Computed values

A neutral missing Cr atom in trigonal CrI3 (chromium(III) iodide) (P-31m, trigonal) (24-atom simulation cell) was studied in rVV10, where its net μ_spin per cell equals 12 μB and its maximum site-projected spin moment equals 2.960 μB. orthorhombic TiNbMo6 (Amm2, orthorhombic) was studied in r2SCAN+SOC, where its density of states N(E) averaged over approximately EF ± 0.4 eV equals 0.615 states/eV per atom. triclinic Pd8NiPt3 (P1, triclinic) was studied in GGA-PBEsol (remark: doubtful: the cell and its end members may not have kept one structure), where its energy of mixing ΔE_mix (reference states: Pd2Ni and Pd2Pt, both in space group C2/m) equals 38.04 meV atom⁻¹. Within r²SCAN, a neutral missing Nb atom in trigonal Ba3MnNb2O9 (barium manganese niobate) (P-3m1, trigonal) (30-atom simulation cell) is found to have a net μ_spin per cell of 5 μB and a maximum site-projected spin moment of 2.583 μB. The (010) surface of orthorhombic TaRh6Pt5 (Cmmm, orthorhombic) (11.6 Å thin film) was studied in mBEEF, where its work function equals 5.25 eV. A neutral Zr-on-Hf antisite (next to 6 N) in monoclinic Hf2Zr3C2N3 (Cm, monoclinic) (30-atom simulation cell) was studied in GGA-PBEsol, where its density of states N(E) averaged over approximately EF ± 0.4 eV equals 0.234 states/eV per atom. Within HSE, tetragonal HfTi4C5 (I4/mmm, tetragonal) is found to have a density of states N(E) averaged over approximately EF ± 0.4 eV of 0.102 states/eV per atom. Within HSE, the (10-11) surface of AlB2-type scandium diboride (8.5 Å thin film) (remark: doubtful: it includes the strain energy of another functional's geometry) is found to have a specific surface energy of 2.53 J/m2. monoclinic Ga3B5In4P8As4 (C2, monoclinic) was studied in r²SCAN, where its calculated bandgap equals 0.51 eV. SrCaSi2N2 (P21/m) was studied in N12, where its formation energy equals -0.66 eV atom⁻¹. Li at the Ni position (next to 6 Fe, 2 Mn, 3 Ni and 1 Pt) in monoclinic MnFe2PtNi2 (Pm, monoclinic) (Li doping level: 12.5%) was studied in r²SCAN, where its density of states N(E) averaged over approximately EF ± 0.4 eV equals 0.583 states/eV per atom, its spin polarisation near the Fermi level equals -54.19 %, its net μ_spin per cell equals 46.41 μB and its maximum site-projected spin moment equals 3.867 μB. A neutral Mg-on-Pd antisite in triclinic Mg10LaPd2 (P-1, triclinic) (26-atom simulation cell) was studied in GGA-PBEsol (remark: doubtful: it relaxed to a cell whose proportions differ from the given one's by over 8%), where its density of states N(E) averaged over approximately EF ± 0.4 eV equals 0.517 states/eV per atom.